Simulation summary

formula	symmetry	method	result
Ag4OF	P2/m, monoclinic	DFT-r2SCAN	volume 14.5 Å³/atom
ZrHSeCl	R3m	DFT-HSE06	calculated band gap 2.63 eV
lithium copper uranium chloride LiCu2UCl8	P-1, triclinic	r²SCAN+U shifted to the HSE06 gap	calculated onset above band gap 0.00 eV; onset of direct absorption at 10 per μm 1.77 eV; direct absorption at 589 nm 13 per μm; efficiency of an ideal solar cell 0.5 μm thick by direct absorption 27.2 %
Ba2Mg2Zn15	R-3m	DFT-r2SCAN	mean Bader basin volume (Ba) 25.5 Å³; mean Bader basin volume (Mg) 6.6 Å³; mean Bader basin volume (Zn) 18.7 Å³
potassium thallium osmium fluoride KTlOsF6	C2, monoclinic	DFT-r2SCAN	sizes of spin moments (with spin-orbit coupling, Os) 0.94 μB; net spin moment (with spin-orbit coupling) 1.89 μB per formula unit
Y5PtBi2 intermetallic	Pnma, orthorhombic	r²SCAN+rVV10	field gradient Vzz (Bi) -12.6 ×10²¹ V/m²; field gradient's asymmetry (Bi) 0.80; quadrupole coupling size (Bi) 128 MHz; highest NQR line (Bi) 20.3 MHz
CoPtTe4	C2/m	r²SCAN+rVV10	energy of formation -0.31 eV/atom
Tl2MgCoF6	Fm-3m	r²SCAN+U	electrons per atom (filled shells, F 2p) 5.7; band centre from the valence band top (filled shells, F 2p) -3.41 eV
Al2FeCa2Si3O13	P21/m, monoclinic	r²SCAN+U	energy of formation -3.02 eV/atom
Zr4FeAl	P4/mcc	DFT-r2SCAN	largest spin moment within a sphere 2.19 μB
Cu2AuGe	Pnma	DFT-r2SCAN	nearest neighbours (Cu–Ge) 2.40 Å; nearest neighbours (Au–Ge) 2.63 Å
Sr2NiRh intermetallic	R3m, rhombohedral	r²SCAN+rVV10	mean Bader basin volume (Sr) 34.7 Å³; mean Bader basin volume (Ni) 21.2 Å³; mean Bader basin volume (Rh) 29.8 Å³
UCsTe2Cl	P21/m, monoclinic	r²SCAN+rVV10	energy of formation -1.48 eV/atom
Ni4La2GeP3	P-4m2, tetragonal	DFT-r2SCAN	energy of formation -0.98 eV/atom
HfVCAs	P-3m1	DFT-r2SCAN	absorption of a small sphere in water (400 to 700 nm) 15 μm²/μm³; absorption of a small sphere in water (700 to 1350 nm) 4.9 μm²/μm³
barium mercury sulfide BaHgS2	Pmc21, orthorhombic	r²SCAN+rVV10	energy of formation -1.40 eV/atom
AuTi4C2P	P-6m2, hexagonal	DFT-r2SCAN	energy of formation -0.92 eV/atom
Dion–Jacobson Nb2PrRbO7	Imma, orthorhombic	DFT-r2SCAN	field gradient Vzz (Rb) 5.41 ×10²¹ V/m²; field gradient's asymmetry (Rb) 0.97; quadrupole coupling size (Rb) 17.5 MHz; highest NQR line (Rb) 10.0 MHz; field gradient Vzz (Nb) -4.04 ×10²¹ V/m²; field gradient's asymmetry (Nb) 0.52
HfTa4Nb intermetallic	P-3m1, trigonal	DFT-r2SCAN	resistivity times mean free path along worst axis 6.68 ×10⁻¹⁶ Ω m²
hydrohalite (NaCl·2H2O)	-	r²SCAN+rVV10	field gradient Vzz (Na) -0.61 ×10²¹ V/m²; field gradient's asymmetry (Na) 0.55; quadrupole coupling size (Na) 1.52 MHz; highest NQR line (Na) 0.800 MHz; field gradient Vzz (Cl) 1.61 ×10²¹ V/m²; field gradient's asymmetry (Cl) 0.45
Ni9CuSn2	P4/mmm	DFT-r2SCAN	volume 12.0 Å³/atom
Sr2Cu3In intermetallic	Fmmm, orthorhombic	DFT-r2SCAN	interband ε2 (3 eV) 6.1; interband ε2 (5 eV) 2.6
Mg4Ba2Ge3Si	P-4m2, tetragonal	DFT-r2SCAN	electrons per atom (filled shells, Ba 5p) 6.0; band centre from the Fermi level (filled shells, Ba 5p) -13.46 eV; electrons per atom (filled shells, Ge 4s) 1.7; band centre from the Fermi level (filled shells, Ge 4s) -7.97 eV; electrons per atom (filled shells, Ge 4p) 4.1; band centre from the Fermi level (filled shells, Ge 4p) -1.71 eV
NiMgGeO4	Imma, orthorhombic	r²SCAN+U shifted to the HSE06 gap	refractive index at 589 nm (along a) 1.89; refractive index at 589 nm (along b) 1.91; refractive index at 589 nm (along c) 1.90